{"compound": "C-doped monoclinic ZrO2 (P21/c) with C on 3.12% of anion sites and charge-compensating vacancies on 3.12% of O sites", "system": "Zr32C2O60 supercell, zero stress", "method": "HSE06 on r2SCAN+rVV10 geometries", "remark": "not checked against measurements", "energy relative to the polar Pca21 phase [meV per formula unit]": -56.5}
{"compound": "monoclinic (P21/c) ZrO2 with Zn on 6.25% of the cation sites and W on 6.25% of the cation sites", "system": "stress-free, one quasi-random Zr28Zn2W2O64 cell", "method": "r2SCAN", "remark": "not checked against measurements", "energy relative to the polar Pca21 phase [meV per formula unit]": -43.6}
{"compound": "Hf0.5Zr0.5O2 in the tetragonal P42/nmc structure with La replacing 3.12% of the cations and F replacing 1.56% of the anions", "system": "fully relaxed, single Zr16Hf15LaO63F SQS", "method": "LDA", "remark": "the same calculation in r2SCAN+rVV10 missed its lab check", "energy relative to the polar Pca21 phase [meV per formula unit]": 35.0}
{"compound": "antipolar orthorhombic (Pbca) Hf0.5Zr0.5O2 with Sc on 12.5% of the cation sites and W on 6.25% of the cation sites", "system": "stress-free, one quasi-random Hf13Zr13Sc4W2O64 cell", "method": "r2SCAN", "remark": "not checked against measurements", "energy relative to the polar Pca21 phase [meV per formula unit]": -3.5}
{"compound": "(Al,V)-codoped HfO2 in the non-polar Pbcn phase, with Al on 9.38% and V on 9.38% of cation sites", "system": "fully relaxed, single Hf26Al3V3O64 SQS", "method": "r2SCAN+rVV10", "remark": "not checked against measurements", "energy relative to the polar Pca21 phase [meV per formula unit]": -12.3}
{"compound": "tetragonal Sr:HfO2 (space group P42/nmc) with 6.25% Sr on the cation sublattice, 3.12% compensating vacancies on the O sublattice and sequential dopant filling of adjacent cation layers perpendicular to the polar phase's c axis", "system": "Hf30Sr2O62 supercell, zero stress", "method": "r2SCAN+rVV10", "remark": "this method missed its lab check; the tetragonal cell is distorted, and is tetragonal only on average", "energy relative to the polar Pca21 phase [meV per formula unit]": 10.1}
{"compound": "monoclinic (P21/c) Hf0.5Zr0.5O2 where Al and Ti occupy 6.25% and 3.12% of the cation sites and compensating vacancies occupy 1.56% of the O sites", "system": "fully relaxed, single Zr15Hf14Al2TiO63 SQS", "method": "HSE06 on r2SCAN+rVV10 geometries", "remark": "not checked against measurements", "energy relative to the polar Pca21 phase [meV per formula unit]": -58.8}
{"compound": "t-Hf0.75Zr0.25O2:Ba (P42/nmc) with 3.12% Ba on the cation sublattice and 1.56% charge-compensating V_O on the O sublattice", "system": "fully relaxed, single Hf23Zr8BaO63 SQS", "method": "PBEsol", "remark": "the same calculation in r2SCAN+rVV10 missed its lab check; the tetragonal cell is distorted, and is tetragonal only on average", "energy relative to the polar Pca21 phase [meV per formula unit]": 42.1}
{"compound": "tetragonal (P42/nmc) HfO2 with Al on 3.12% of the cation sites, Y on 3.12% of the cation sites and compensating vacancies on 1.56% of the O sites", "system": "stress-free, one quasi-random Hf30AlYO63 cell", "method": "r2SCAN", "remark": "the same calculation in r2SCAN+rVV10 missed its lab check; the tetragonal cell is distorted, and is tetragonal only on average", "energy relative to the polar Pca21 phase [meV per formula unit]": 26.4}
{"compound": "terbium-doped Hf0.5Zr0.5O2, antipolar orthorhombic phase (Pbca), 18.8% of cation sites doped, 4.69% of oxygen sites vacant as compensation", "system": "fully relaxed, single Hf13Zr13Tb6O61 SQS", "method": "r2SCAN+rVV10", "remark": "not checked against measurements; the polar phase is strongly distorted; a more distorted form of the stress-free polar phase is lower; the antipolar phase is strongly distorted; a more distorted form of the stress-free antipolar phase is lower", "energy relative to the polar Pca21 phase [meV per formula unit]": -18.2}
{"compound": "non-polar orthorhombic (Pbcn) ZrO2 with Se on 3.12% of the anion sites", "system": "Zr32O62Se2 supercell, zero stress", "method": "r2SCAN", "remark": "not checked against measurements", "energy relative to the polar Pca21 phase [meV per formula unit]": 30.4}
{"compound": "t-phase (P42/nmc) Hf0.5Zr0.5O2 with La and Gd dopants on 3.12% and 3.12% of the cation sites and compensating vacancies on 1.56% of the O sublattice", "system": "fully relaxed, single Hf15Zr15LaGdO63 SQS", "method": "r2SCAN", "remark": "the same calculation in r2SCAN+rVV10 missed its lab check; the tetragonal cell is distorted, and is tetragonal only on average", "energy relative to the polar Pca21 phase [meV per formula unit]": 20.4}
{"compound": "t-ZrO2:Eu (P42/nmc) with 12.5% Eu on the cation sublattice and 3.12% charge-compensating V_O on the O sublattice", "system": "fully relaxed, single Zr28Eu4O62 SQS", "method": "r2SCAN+rVV10", "remark": "this method missed its lab check; a more distorted form of the stress-free polar phase is lower", "energy relative to the polar Pca21 phase [meV per formula unit]": -55.4}
{"compound": "yttrium and vanadium co-doped HfO2, monoclinic P21/c polymorph, 6.25% and 6.25% of cation sites respectively", "system": "fully relaxed, single Hf28Y2V2O64 SQS", "method": "PBEsol", "remark": "not checked against measurements", "energy relative to the polar Pca21 phase [meV per formula unit]": -50.2}
{"compound": "antipolar orthorhombic (Pbca) HfO2 co-doped with 3.12 cat.% Si and 3.12 cat.% Sn", "system": "fully relaxed, single Hf30SiSnO64 SQS", "method": "HSE06 on r2SCAN+rVV10 geometries", "remark": "not checked against measurements", "energy relative to the polar Pca21 phase [meV per formula unit]": 5.0}
{"compound": "antipolar Pbca polymorph of Hf0.5Zr0.5O2 containing 3.12% yttrium in its cation sublattice and 1.56% fluorine in its anion sublattice", "system": "fully relaxed, single Zr16Hf15YO63F SQS", "method": "r2SCAN+rVV10", "remark": "not checked against measurements", "energy relative to the polar Pca21 phase [meV per formula unit]": -15.1}
{"compound": "tetragonal (P42/nmc) Hf0.75Zr0.25O2 with Gd on 6.25% of the cation sites and compensating vacancies on 1.56% of the O sites", "system": "stress-free, one quasi-random Hf23Zr7Gd2O63 cell", "method": "r2SCAN", "remark": "the same calculation in r2SCAN+rVV10 missed its lab check", "energy relative to the polar Pca21 phase [meV per formula unit]": 35.0}
{"compound": "non-polar orthorhombic (Pbcn) Hf0.5Zr0.5O2 with Sc on 6.25% of the cation sites and W on 3.12% of the cation sites", "system": "stress-free, one quasi-random Zr15Hf14Sc2WO64 cell", "method": "r2SCAN", "remark": "not checked against measurements", "energy relative to the polar Pca21 phase [meV per formula unit]": 32.2}
{"compound": "P42/nmc Hf0.5Zr0.5O2 containing 6.25 cation% La, compensating O vacancies on 1.56% and further uncompensated O vacancies on 1.56% of the O sites", "system": "fully relaxed, single Hf15Zr15La2O62 SQS", "method": "r2SCAN+rVV10", "remark": "this method missed its lab check; the tetragonal cell is distorted, and is tetragonal only on average", "energy relative to the polar Pca21 phase [meV per formula unit]": 12.3}
{"compound": "Al+W co-substituted ZrO2 with the tetragonal P42/nmc structure (cation-site fractions: 6.25% Al, 3.12% W)", "system": "fully relaxed, single Zr29Al2WO64 SQS", "method": "r2SCAN+rVV10", "remark": "this method missed its lab check; the tetragonal cell is distorted, and is tetragonal only on average", "energy relative to the polar Pca21 phase [meV per formula unit]": -13.9}
{"compound": "HfO2 in the tetragonal P42/nmc structure with Sc replacing 6.25% of the cations and H replacing 3.12% of the anions", "system": "fully relaxed, single Hf30Sc2O62H2 SQS", "method": "PBEsol", "remark": "the same calculation in r2SCAN+rVV10 missed its lab check", "energy relative to the polar Pca21 phase [meV per formula unit]": 64.9}
{"compound": "antipolar orthorhombic (Pbca) HfO2 co-doped with 3.12 cat.% Al and 3.12 cat.% V", "system": "fully relaxed, single Hf30AlVO64 SQS", "method": "r2SCAN", "remark": "not checked against measurements", "energy relative to the polar Pca21 phase [meV per formula unit]": -2.5}
{"compound": "Hf0.25Zr0.75O2 with the monoclinic P21/c structure, Mg acceptors on 3.12% of the cation sublattice, O-site vacancies (1.56%) providing charge compensation", "system": "fully relaxed, single Zr24Hf7MgO63 SQS", "method": "HSE06 on r2SCAN+rVV10 geometries", "remark": "not checked against measurements", "energy relative to the polar Pca21 phase [meV per formula unit]": -64.7}
{"compound": "Hf0.5Zr0.5O2 with the monoclinic P21/c structure, Ho acceptors on 12.5% of the cation sublattice, O-site vacancies (3.12%) providing charge compensation", "system": "fully relaxed, single Hf14Zr14Ho4O62 SQS", "method": "r2SCAN+rVV10", "remark": "not checked against measurements", "energy relative to the polar Pca21 phase [meV per formula unit]": -14.1}
{"compound": "(Al, H)-codoped Pbcn HfO2 with 6.25% of the cations replaced by Al and 3.12% of the anions by H", "system": "fully relaxed, single Hf30Al2O62H2 SQS", "method": "r2SCAN", "remark": "not checked against measurements", "energy relative to the polar Pca21 phase [meV per formula unit]": 17.9}
{"compound": "tetragonal (P42/nmc) HfO2 with N on 1.56% of the anion sites and H on 1.56% of the anion sites", "system": "stress-free, Hf32O62NH cell", "method": "r2SCAN+rVV10", "remark": "this method missed its lab check", "energy relative to the polar Pca21 phase [meV per formula unit]": 78.2}
{"compound": "monoclinic (P21/c) Hf0.5Zr0.5O2 where Y occupies 3.12% of the cation sites and H occupies 1.56% of the anion sites", "system": "fully relaxed, single Zr16Hf15YO63H SQS", "method": "HSE06 on r2SCAN+rVV10 geometries", "remark": "not checked against measurements", "energy relative to the polar Pca21 phase [meV per formula unit]": -62.7}
{"compound": "tetragonal Al:ZrO2 (space group P42/nmc) with 12.5% Al on the cation sublattice, 3.12% compensating vacancies on the O sublattice and sequential dopant filling of adjacent cation layers perpendicular to the polar phase's c axis", "system": "Zr28Al4O62 supercell, zero stress", "method": "HSE06 on r2SCAN+rVV10 geometries", "remark": "the same calculation in r2SCAN+rVV10 missed its lab check; the polar phase is strongly distorted", "energy relative to the polar Pca21 phase [meV per formula unit]": -12.8}
{"compound": "antipolar orthorhombic (Pbca) Hf0.5Zr0.5O2 with Se on 6.25% of the anion sites", "system": "fully relaxed, single Hf16Zr16O60Se4 SQS", "method": "r2SCAN+rVV10", "remark": "not checked against measurements; the antipolar phase is strongly distorted", "energy relative to the polar Pca21 phase [meV per formula unit]": -23.3}
{"compound": "yttrium-doped Hf0.25Zr0.75O2, antipolar orthorhombic phase (Pbca), 12.5% of cation sites doped, 3.12% of oxygen sites vacant as compensation", "system": "fully relaxed, single Zr21Hf7Y4O62 SQS", "method": "r2SCAN", "remark": "not checked against measurements; a more distorted form of the stress-free polar phase is lower", "energy relative to the polar Pca21 phase [meV per formula unit]": -19.3}
{"compound": "P42/nmc ZrO2 containing 6.25 cation% Sc, compensating O vacancies on 1.56% and further uncompensated O vacancies on 3.12% of the O sites", "system": "fully relaxed, single Zr30Sc2O61 SQS", "method": "LDA", "remark": "the same calculation in r2SCAN+rVV10 missed its lab check", "energy relative to the polar Pca21 phase [meV per formula unit]": -16.3}